{"compound": "C dangling bond (backed by three Si, a C adatom over a second-layer C) with added F near the interface of nitrided SiO2 on the polar faces of 4H-SiC", "system": "0.4 Å inside the nitrided a-SiO2 layer from interface 1, the (0001) Si face of 4H-SiC", "method": "HISS", "remark": "one site in one model; one charge is only metastable; a lower structure may be missing; the same calculation in HSE06 missed its lab check", "+1/0 CTL referenced to the 4H-SiC VBM [eV]": -0.85}